PBEsol run on Ag at the Σ11 symmetric tilt grain boundary of bcc Mo with boundary plane (113) and tilt axis [1-10], solute coverage of one atom per 0.99 nm² (remark: only its sign in r2SCAN was checked against measurements) finished: Rice-Wang change in cleavage work per impurity atom (negative when embrittling), impurity at its minimum-energy site on either cleaved surface = -1.01 eV
r2SCAN run on gallium zinc oxide (amorphous, 2 Ga per 1 Zn), O atom (bonded to 2 Ga and 1 Zn; 2.94 Å from the defect) at an O vacancy (charge 0; the missing O was bonded to 2 Ga and 1 Zn; nearest metals Ga at 1.2 Å, Ga at 1.5 Å, Zn at 2.7 Å, Ga at 3.5 Å and Zn at 3.6 Å) (remark: such values missed their lab check; a learned potential made the glass; includes a lasting rearrangement of the glass) finished: C_Q(¹⁷O) = 5.32 MHz, electric field gradient asymmetry parameter = 0.70
r2SCAN ΔSCF on r2SCAN+rVV10 geometries run on α-cristobalite SiO2(101) surface with 4.9 single silanol groups per nm², Si atom (in a molecule with no bond to the surface; bonded to H, 2 O and C) of intact adsorbed SiHMe(OEt)2, adsorption density 0.61 nm⁻² (remark: its lab check passed, but had no case like this) finished: Si 2p3/2 core-level binding energy (CLBE, from the surface's pre-adsorption vacuum level, aligned to one measured peak) = 107.56 eV, E_B(Si 2p3/2) − E_B(substrate Si 2p3/2) = -1.09 eV, initial-state term of ΔE_B(Si 2p3/2) relative to the substrate line = -0.97 eV, final-state (screening) contribution to the Si 2p3/2 binding energy shift from the substrate line = -0.12 eV
PBE0-D3(BJ)//ωB97X-V run on gaseous Ni(NH2NH)(dmap), dmap: 1-dimethylamino-2-propoxide finished: singlet–triplet splitting E(T) − E(S) = 13.1 kJ/mol
harmonic transition-state theory on rev-vdW-DF2 run on reaction CCC* → C2* + C* on Al/Cu-terminated η2-CuAl(001) (axes b < c < a) (remark: this method missed its lab check on barriers) finished: log10 of the forward rate coefficient in s⁻¹ at 200 °C = 2.2, log10 of the forward rate coefficient in s⁻¹ at 300 °C = 4.1, log10 of the forward rate coefficient in s⁻¹ at 400 °C = 5.5, log10 of the backward rate constant in site⁻¹ s⁻¹ at 300 °C and unit coverages = 3.2
r2SCAN+rVV10 run on GeS2 (amorphous), reaction S-S + HCl → S-Cl + H-S of one molecule with one S-S bond, lowest value found among bonds of this type (remark: barely checked against measurements; a learned potential made the glass; probably about 0.2 eV too low, to judge by coupled cluster on molecules; the molecule may have easier ways to react; a higher saddle may lie on the way) finished: E_TS (vs. free gas + empty glass) = 1.07 eV
HSE06 ΔSCF run on Al2O3/Al0.25Ga0.75N(0001), Al atom (bonded to 4 O at 1.70 to 1.83 Å; 2.5 Å from the defect's centre; 4.5 Å into the amorphous Al2O3 from the interface at the Ga face (0001) of Al0.25Ga0.75N) at interstitial H (charge -1; 3.4 Å into the amorphous Al2O3 from the interface at the Ga face (0001) of Al0.25Ga0.75N) in a stack (remark: atoms' shifts narrowly missed their lab check; one small model of the interface; the glass has partly ordered; the frozen core made Al's shifts 12% off in test molecules; includes this model's interface dipole) finished: ΔBE(Al 2p) vs. the interior average of defect-free Al0.25Ga0.75N = 0.45 eV
HSE06 run on In_As in the vicinity of the HfO2/InAs(001) (In-terminated) interface, 5.0 Å into the InAs from interface 2, the lower cation-terminated (001) face of InAs against HfO2, at a site bonded to 4 In (remark: one site in one model; one charge is only metastable; this method missed its lab check) finished: vertical charge transition level above the InAs VBM (charge +2 → +1) = 0.32 eV, E_relax after vertical transition (+2 → +1) = 0.39 eV, vertical charge transition level above the InAs VBM (charge +1 → +2) = -0.36 eV, E_relax after vertical transition (+1 → +2) = 0.28 eV, total mass-weighted displacement, +2/+1 = 4.6 amu^½ Å
r2SCAN+rVV10 run on bare surface of amorphous InGaZnO4, loss peak (mostly the antisymmetric C-H stretch of CH3 bonded to Al) in the infrared difference spectrum (after less before, reacting groups only, field normal to the surface, 20 cm-1 line width) of the step AlMe2* → AlMe* + Me* (earlier: AlMe3 monomer dissociates at its bond to Me), simulation cell of 1.2 nm² (remark: such values missed their lab check in r2SCAN+rVV10; one small patch, and a learned potential made the glass; the product may have lower forms) finished: harmonic vibrational frequency = 3069 cm^-1
PW6B95-D3(BJ)//ωB97X-D3(BJ) run on formation of In(CH2)(CH3)2 and HBr from In(CH3)3 and a free Br atom via gas-phase abstraction finished: enthalpy change of the reaction at 298 K = 56.1 kJ/mol
HSE06-D3(BJ)//r2SCAN+rVV10 run on bulk solid phase of CuCl (space group F-43m), etch reaction CuCl(s) + H2O(g) → Cu(OH)(g) + HCl(g) (remark: only r2SCAN+rVV10 has a lab check's verdict) finished: energy change of the overall reaction per etched atom = 3.98 eV
r2SCAN+rVV10 run on RuO4 adsorbed on hydroxylated monoclinic HfO2(001), with 7.6 bridging OH per nm², coverage 0.95 per nm², intact finished: deformation energy of the substrate = 0.20 eV, adsorbate contribution to the deformation energy = 0.21 eV, interaction energy of the deformed adsorbate and surface = -1.17 eV, change in nonlocal dispersion energy on adsorption = -0.35 eV, ΔZPE_ads = 0.03 eV, highest normal-mode wavenumber of the adsorbate in the harmonic approximation = 976 cm^-1
r2SCAN run on amorphous mixed oxide of indium, gallium and zinc in the atomic proportions 3:1:1, O atom (bonded to 4 In; 3.43 Å from the defect) at an O vacancy (charge +2; the missing O was bonded to 3 In; nearest metals In at 2.2 Å, In at 2.5 Å, In at 3.1 Å, Ga at 3.5 Å and In at 3.5 Å) (remark: such values missed their lab check; a learned potential made the glass) finished: C_Q(¹⁷O) = -1.81 MHz, electric field gradient asymmetry parameter = 0.72
rev-vdW-DF2 run on the reaction SiH4* + Cl* → SiH3* + HCl* on Ni-terminated δ-Ni2Si(100) (axes b < a < c) precovered with 5.7 Cl per nm², 1.05 nm² cell (remark: not checked against measurements; an adsorbed state may be short-lived) finished: reaction energy for separately adsorbed reactants and products = 0.32 eV
B3LYP-D4/C-PCM run on Sc–O bond scission in Sc(OH)2(H2O)-OSc(OH)2(H2O), a molecular model of Sc2O3, via acidic hydrolysis with H3O⁺ in water, microsolvated by 3 additional H2O, c(etchant) = 1 mol/L, bond hydrolysis (remark: this method missed its lab check; the metal has fewer neighbors than in many solids, so may react far more easily than its film; the metal may hold too few waters; ωB97M-V's barriers on metals are below measured ones; forms with a further bridge, which can be much lower, were left out) finished: Gibbs free energy at 25 °C of the upper point relative to the lower point (points taken from the ωB97M-V barrier) = 43.2 kJ/mol
DD-PBE0 on r2SCAN+rVV10 geometries run on perovskite polymorph of GdScO3, coherently strained (111) film, biaxial ε_∥ = -2%, P21/c symmetry (remark: not checked against measurements; 4f levels left out) finished: calculated band gap = 6.48 eV
HSE06-D3//r2SCAN+rVV10 run on Hf(NMe2)4 adsorbed on bare anatase TiO2(001), non-dissociative adsorption, θ = 0.78 nm⁻² (remark: not checked against measurements; the real surface's reconstruction is left out; the surface is metastable, as it has a lower form; at best metastable, as a reacted form is lower in r2SCAN+rVV10; a bond of the surface opens) finished: adsorbate binding energy E_b (more negative = stronger binding) = -4.97 eV
RPBE on rescaled PBEsol geometries run on Co (space group P63/mmc), free-standing 1.19 nm thick (0001) film, 6 atomic layers, with 9.6 Cl atoms/nm² adsorbed in an ordered layer on the top face, 300 K, current along [11-20] (remark: not checked against measurements; the adsorbed atoms are so close that they probably repel and overlap) finished: ballistic electrical conductance per unit width with a rigid -0.2 eV shift of the Fermi level = 14.1 G₀/nm, ballistic electrical conductance per unit width with a rigid -0.1 eV shift of the Fermi level = 13.9 G₀/nm, ballistic electrical conductance per unit width with a rigid +0.1 eV shift of the Fermi level = 14.4 G₀/nm, ballistic electrical conductance per unit width with a rigid +0.2 eV shift of the Fermi level = 15.5 G₀/nm
r2SCAN on HSE06 geometries run on α-Al2O3 (space group R-3c), Ga-C pair (Ga_Al–C_O), charge state +1, total spin 1/2, approximate point group C1 (remark: this charge is never the stable one) finished: total spin population on the Al atoms = 0.07 electrons, total spin population on the C atoms = 0.66 electrons, total spin population on the Ga atoms = 0.03 electrons, total spin population on the O atoms = 0.25 electrons
RPBE//rev-vdW-DF2 run on CH3C(C)(CH3)NH2 on W(110) (remark: the same calculation in rev-vdW-DF2 missed its lab check) finished: E_form (ref. CH4(g), NH3(g), H2(g)) = 3.02 eV
rev-vdW-DF2 run on CHC(CF3)O(a) → CC(CF3)O(a) + H(a) on the Ir(100) facet (remark: this method missed its lab check) finished: forward barrier E_a,fwd, referenced to the adsorbed reactant = 0.95 eV
HSE06 on r2SCAN geometries run on amorphous mixed oxide of indium, gallium and zinc in the atomic proportions 3:2:1, O atom (bonded to 3 In, 1 Ga and 1 Zn at 1.96 to 2.47 Å), pristine structure from quench run 4 (remark: such values missed their lab check; a learned potential made the glass) finished: C_Q(¹⁷O) = -2.44 MHz
RPBE//r2SCAN+rVV10 run on (10-14) MnCl2 surface, reaction Mn* + CH3CN(g) → Mn(CH3CN)* at a top Mn atom (originally bonded to 5 Cl), cell area 1.58 nm² (remark: not checked against measurements) finished: energy change on ligand uptake = -0.34 eV
r2SCAN run on amorphous In-Ga-Zn oxide (In:Ga:Zn = 1:3:2), O atom (bonded to 1 In, 1 Ga and 1 Zn; 3.08 Å from the defect) at an O vacancy (charge +2; the missing O was bonded to 2 In and 1 Ga; nearest metals In at 2.2 Å, Ga at 2.8 Å, In at 3.0 Å, Zn at 3.2 Å and Ga at 3.3 Å) (remark: such values missed their lab check; a learned potential made the glass) finished: C_Q(¹⁷O) = 3.20 MHz, electric field gradient asymmetry parameter = 0.86
rev-vdW-DF2 on r2SCAN+rVV10 geometries run on Na2Si2O5 (amorphous), one H2O molecule, at one cell's bottleneck, in a ring of 1 Na, 6 Si and 7 O atoms, centred 1.18 Å from the nearest atom of the undisturbed glass, closest contact H to O 1.43 Å (remark: not checked against measurements; a learned potential made the glass; bonds of the glass change; for the intact gas, which may also react with the glass; one of the path's saddles is unconfirmed, so the barrier may be too low; a lower path may be missing) finished: permeation energy barrier ΔE_perm (top of the easiest pathway through the glass, with the free gas as zero) = 0.40 eV, diffusion barrier (highest point on the lowest-barrier path through the glass, relative to the lowest-energy site) = 1.58 eV
optB88-vdW//rev-vdW-DF2 run on the reaction SiH3CH3* → CH3* + SiH3* on Si-terminated PtSi(011) (axes b < a < c) precovered with 5.1 F per nm², 1.58 nm² cell (remark: the same calculation in rev-vdW-DF2 missed its lab check on clean surfaces' barriers; the surface itself rearranges; the layer rearranges into a higher form than its reference, and a lower one may exist) finished: activation energy of the reverse reaction from the separately adsorbed products = 2.11 eV
rev-vdW-DF2//r2SCAN+rVV10 run on otherwise adsorbate-free AlN(10-10), reaction Al(CH3)2* + H* → AlCH3* + CH4(g) (elimination from an adsorbed fragment; the group's CH3 leaves with the other site's H) at two bonded surface atoms (Al-H and N-Al(CH3)2), simulation cell of area 1.23 nm² (remark: not checked against measurements; a higher saddle may lie on the way; the forward barrier counts from a state in which a bond has already changed; the saddle covers only a later part of the step; the saddle covers only part of the step; the surface rearranged as it relaxed) finished: activation barrier for the reverse reaction, starting from the adsorbed products = 0.79 eV
HSE06 on r2SCAN+rVV10 geometries run on P42/nmc tetragonal ZrO2, Nd on 6.25% of cation sites, compensating O vacancies on 1.56% of O sites, coherent with the (001) plane of the polar phase at -2% biaxial strain, in its own most stable orientation, one SQS supercell (Zr30Nd2O63) (remark: not checked against measurements; 4f levels left out) finished: HOMO offset relative to the polar Pca2_1 film, with levels aligned at the anions = -0.04 eV, conduction band edge relative to that of the polar Pca21 film, with levels aligned at the anions = 0.63 eV
rev-vdW-DF2 run on N2H4* → 2 NH2* on Cl-precovered Rh(211) (5.6 Cl/nm²), A = 1.07 nm² (remark: this method missed its lab check on clean surfaces' barriers; any barrier to entering the layer is left out) finished: transition-state energy relative to the gas-phase reactant = -1.04 eV
DD-PBE0 on HSE06 geometries run on GaN, H-Ca pair (H_i–Ca_Ga), charge +1, spin 1/2, about C1 symmetry, nucleus: Ga with 4 N at 1.93 to 1.95 Å, 4.69 Å from the atom with the most spin finished: integrated spin magnetization in the atom's Voronoi volume = 0.003 electrons
DD-PBE0 on HSE06 geometries run on zircon-type HfSiO4, Ti-N pair (Ti_Hf–N_O), charge 0, spin 1/2, about Cs symmetry, nucleus: Ti with 7 O at 2.01 to 2.27 Å and 1 N at 2.06 Å, part of the defect, 2.06 Å from the atom with the most spin finished: integrated spin magnetization in the atom's Voronoi volume = -0.022 electrons
DD-PBE0 on HSE06 geometries run on monoclinic ZrO2 (space group P21/c), Os on Zr's site, charge +3, spin 1/2, about C1 symmetry, nucleus: O with 1 Os at 1.82 Å and 2 Zr at 2.30 to 2.32 Å, 1.82 Å from the atom with the most spin finished: isotropic part of the ¹⁷O hyperfine tensor = -0.35 MHz, A_dip(¹⁷O) (A∥ = A_iso + 2A_dip) = -13.8 MHz, oxygen-17 quadrupole coupling constant (QCC) = 6.30 MHz, integrated spin magnetization in the atom's Voronoi volume = 0.038 electrons